Calculations on TiSiC2 (Cm, #8) (-2.4% (001) biaxial strain) with PBE yield a lattice parameter a of 35.98 Å, a cell parameter along the b axis of 3.132 Å, a unit-cell parameter c of 5.714 Å, a D_calc of 3.614 g/cm3, a nearest-neighbor distance averaged over all atoms of 1.912 Å and a minimum first-shell distance around C of 1.839 Å.
With PBE, we obtain for ordered CoSi0.25Ge0.75 (R3, #146) (+1% (0001) biaxial strain) a lattice parameter a of 6.568 Å, a unit-cell parameter c of 7.841 Å, a D_calc of 8.192 g/cm3, a nearest-neighbor distance averaged over all atoms of 2.349 Å, a minimum first-shell distance around Ge of 2.387 Å and a longest Ge bond length in the first coordination shell of 2.902 Å.
Calculations on AlB4N5 (Cm, #8) (at 12 GPa) with rev-vdW-DF2 yield a lattice parameter a of 9.370 Å, a cell parameter along the b axis of 2.580 Å, a unit-cell parameter c of 8.010 Å, a D_calc of 2.951 g/cm3, a nearest-neighbor distance averaged over all atoms of 1.461 Å and a minimum first-shell distance around Al of 1.724 Å.
With r2SCAN, we obtain for In3Al3P2Sb4 (P3m1, #156) (at 1 GPa) a lattice parameter a of 4.328 Å, a unit-cell parameter c of 21.14 Å, a D_calc of 4.720 g/cm3, a nearest-neighbor distance averaged over all atoms of 2.560 Å, a minimum first-shell distance around Sb of 2.652 Å and a longest Sb bond length in the first coordination shell of 2.819 Å.
Calculations on W2MoO9 (Cmmm) with r2SCAN yield a lattice parameter a of 7.404 Å, a cell parameter along the b axis of 12.80 Å, a unit-cell parameter c of 3.804 Å, a D_calc of 5.598 g/cm3, a nearest-neighbor distance averaged over all atoms of 1.902 Å and a minimum first-shell distance around O of 1.899 Å.
Calculations on bismuth telluride (R-3m, #166) (+1% (0001) biaxial strain) with PBE+D3(BJ) yield a lattice parameter a of 4.427 Å, a unit-cell parameter c of 29.82 Å, a D_calc of 7.883 g/cm3, a nearest-neighbor distance averaged over all atoms of 3.111 Å, a minimum first-shell distance around Te of 3.078 Å and a longest Te bond length in the first coordination shell of 3.245 Å. In the lab, unstrained Bi2Te3 (hexagonal, R-3m) shows a = 4.383, c = 30.487 Å. In the lab, unstrained Bi2Te3 (tellurobismuthite, R-3m) shows a density of 7.74 g/cm³.
Calculations on ordered Sn0.25Si0.75O2 (C2, #5) (-1.5% axial strain in the [010] direction) with PBEsol yield a lattice parameter a of 7.220 Å, a cell parameter along the b axis of 7.068 Å, a unit-cell parameter c of 7.235 Å, a D_calc of 2.977 g/cm3, a nearest-neighbor distance averaged over all atoms of 1.652 Å and a minimum first-shell distance around O of 1.619 Å.
With PBE+D3(BJ), we obtain for NbPCl (R3m, #160) a lattice parameter a of 3.326 Å, a unit-cell parameter c of 19.17 Å, a D_calc of 4.323 g/cm3 and a nearest-neighbor distance averaged over all atoms of 2.496 Å.
With r2SCAN, we obtain for CsCl-type LaHg (Pm-3m) a lattice parameter a of 3.901 Å, a D_calc of 9.494 g/cm3, a nearest-neighbor distance averaged over all atoms of 3.379 Å, a minimum first-shell distance around La of 3.379 Å and a longest La bond length in the first coordination shell of 3.379 Å. Experimentally, it has a = 3.837 Å (B2 type, X-ray diffraction).
Calculations on Li2Mn3GaO8 (lithium manganese gallium oxide) (R-3m, #166) (at 8 GPa) with r2SCAN yield a lattice parameter a of 5.610 Å, a unit-cell parameter c of 14.12 Å, a D_calc of 4.872 g/cm3, a nearest-neighbor distance averaged over all atoms of 1.890 Å, a minimum first-shell distance around Ga of 1.959 Å and a longest Ga bond length in the first coordination shell of 1.959 Å.
Calculations on 1T-SnSSe (+0.5% (0001) biaxial strain) with PBE+D3(BJ) yield a lattice parameter a of 3.772 Å, a unit-cell parameter c of 5.879 Å, a D_calc of 5.265 g/cm3, a nearest-neighbor distance averaged over all atoms of 2.649 Å, a minimum first-shell distance around Sn of 2.620 Å and a longest Sn bond length in the first coordination shell of 2.705 Å.
With PBE+D3(BJ), we obtain for zinc germanium nitride (P-6m2, #187) a lattice parameter a of 3.254 Å, a unit-cell parameter c of 5.653 Å, a D_calc of 5.319 g/cm3 and a nearest-neighbor distance averaged over all atoms of 1.879 Å.